First-principles data

crystal & space group & functional & result \\
\hline
EuThPd2 & P21/m & r2SCAN & magnetic moment 0.00 Bohr magnetons per atom \\
Br$_2$ClNa$_3$ & Immm, orthorhombic & r²SCAN+rVV10 & B/G 1.66; longitudinal speed of sound 3.93 km s⁻¹; shear sound velocity 2.27 km s⁻¹; Debye sound velocity v$_D$ 2.52 km s⁻¹; Debye temp. 259 K; κ$_L$,min 0.56 W/(m·K) \\
BeKS$_3$Ti & Cmcm, orthorhombic & r2SCAN & site-projected magnetic moment of Ti 0.80 μB \\
BiRh$_2$Sn & Pmc2$_1$, orthorhombic & r2SCAN & Bi 6s PDOS per atom integrated over occupied states 1.7; centroid of the occupied Bi 6s PDOS (E$_F$ = 0) -11.51 eV; Bi 6p PDOS per atom integrated over occupied states 3.0; centroid of the occupied Bi 6p PDOS (E$_F$ = 0) -3.71 eV \\
MoCrB2 & Amm2 & r2SCAN & volume per atom 9.5 Å^3/atom \\
LaO$_4$TiTl & P4/nmm, tetragonal & r²SCAN+rVV10 & ab-plane effective electron mass 0.61 mₑ \\
FeRu$_3$V$_4$ & Pmmm, orthorhombic & r2SCAN & d ln μ/d ln V of the magnetic moment μ 4.30; hydrostatic bulk modulus 227 GPa \\
Al$_2$CuY$_6$ & P4$_2$/mnm, tetragonal & r2SCAN & Y 4d partial density of states at the Fermi level per eV per Y atom 1.10; Cu 3d partial density of states at the Fermi level per eV per Cu atom 0.22; Al 3p partial density of states at the Fermi level per eV per Al atom 0.28 \\
AmCrO$_3$ & Pnma, orthorhombic & r²SCAN+U & principal EFG component V$_{zz}$ at the Cr site -0.41 ×10²¹ V/m²; (V$_{xx}$ − V$_{yy}$)/V$_{zz}$ at the Cr site 0.84; magnitude of e²qQ/h at the Cr site 1.48 MHz; maximum chromium nuclear quadrupole resonance (NQR) frequency 0.823 MHz \\
Br$_8$In$_3$K$_3$Pb & R$\bar{3}$m, rhombohedral & r²SCAN+rVV10 & In 5s-band center vs. VBM (occupied states) -2.14 eV; In 5p PDOS per atom integrated over occupied states 0.8; Br 4p PDOS per atom integrated over occupied states 5.5; Br 4p-band center vs. VBM (occupied states) -2.08 eV \\
CH$_4$N$_3$Rb & Pnma, orthorhombic & r²SCAN+rVV10 shifted to the HSE06 gap & long-wavelength refractive index 1.72; electronic dielectric constant 2.95; n at 589 nm 1.74; Δn(λ → ∞) 0.146; optical anisotropy Δn (589 nm) 0.163; reciprocal dispersive power 41 \\
CaIrP$_2$Rh & P3$_2$21, trigonal & r²SCAN shifted to the HSE06 gap & computed blueshift of the absorption onset from the bandgap 0.05 eV; photon energy hν at the 10 per micron onset of direct absorption 0.86 eV; direct contribution to the absorption coefficient at 589 nm 61 per μm; ideal PCE at 0.5 μm absorber thickness (direct transitions only) 21.3 % \\
HfPdZr & P4/mmm, tetragonal & r2SCAN & volume per atom 19.6 Å^3/atom \\
C$_{22}$H$_{17}$N & C2, monoclinic & r²SCAN+rVV10 & average Bader volume of C 11.1 Å³; average Bader volume of H 6.6 Å³; average Bader volume of N 10.6 Å³ \\
ordered Ga$_{0.75}$Al$_{0.25}$P & P$\bar{4}$3m, cubic & HSE06 & computed bandgap energy 2.29 eV \\
BrCl$_6$K$_2$U & P1, triclinic & r²SCAN+U & formation energy from the elements -1.95 eV atom⁻¹ \\